Calculated properties

the gas-phase reaction HfCpCl3 + cyclo[CH2SiH2CH2SiH2] → Hf(CH2SiH2CH2SiH2Cl)CpCl2, second reactant: a molecular model of a carbosilane ring of two Si; surface modeled: a low-k organosilicate by ωB97M-V//ωB97X-D3(BJ) (remark: not checked against measurements) → Δ$_r$H(298 K) -13.2 kJ mol⁻¹, ΔG of reaction at 100 °C and 1 bar 53.2 kJ mol⁻¹, ΔG of reaction at 200 °C and 1 bar 72.4 kJ mol⁻¹, ΔG of reaction at 300 °C and 1 bar 91.5 kJ mol⁻¹, ΔG of reaction at 400 °C and 1 bar 110.7 kJ mol⁻¹
gas-phase reaction Bi(NEtMe)3 + NH3 → Bi(NH2)(NEtMe)2 + HNEtMe by PBE0-D3(BJ) (remark: not checked against measurements) → ΔH$_{rxn}$ at 298 K 4.9 kJ mol⁻¹, reaction entropy change at 298 K, 1 bar 41 J/(mol K)
gas-phase reaction Ir(allyl)(CO)2 + H2 → IrH(CO)2 + propene by ωB97M(2)//PBE0-D3(BJ) (remark: not checked against measurements) → ΔH$_{rxn}$ at 298 K 143.5 kJ mol⁻¹
gas-phase reaction CH3NHCH2CH2N(CH3)CH3 → CH3NHCHCH2 + HN(CH3)2 by optB88-vdW//PBE0-D3(BJ) (remark: not checked against measurements) → Δ$_r$H(298 K) 37.0 kJ mol⁻¹
gas-phase reaction PH2(vinyl) → PH + C2H4 by CCSD(T)//PBE0-D3(BJ) (remark: not checked against measurements) → ΔH$_{rxn}$ at 298 K 191.4 kJ mol⁻¹
the gas-phase abstraction Ir(EtCp)(cod) + CH3 → Ir(cyclo[C(CHCH3)CHCHCHCH])(cod) + CH4, cod: 1,5-cyclooctadiene by ωB97M-V//ωB97X-D3(BJ) (remark: this method missed its lab check on transition metals' reaction enthalpies) → Δ$_r$H(298 K) -62.1 kJ mol⁻¹, ΔG of reaction at 100 °C and 1 bar -63.0 kJ mol⁻¹, ΔG of reaction at 200 °C and 1 bar -63.0 kJ mol⁻¹, ΔG of reaction at 300 °C and 1 bar -62.8 kJ mol⁻¹, ΔG of reaction at 400 °C and 1 bar -62.7 kJ mol⁻¹
gas-phase reaction Ru(CH2CHCHCH2)(CO)3 → Ru(CH2CHCHCH2)(CO)2 + CO by r²SCAN+rVV10//PBE0-D3(BJ) (remark: the same calculation in ωB97M-V missed its lab check) → Δ$_r$H(298 K) 186.2 kJ mol⁻¹
gas-phase reaction Al(CH$_3$)$_2$Cl + HCOOH → Al(HCOO)(CH$_3$)$_2$ + HCl by r²SCAN-D4//ωB97X-D3(BJ) → Δ$_r$H(298 K) -40.6 kJ mol⁻¹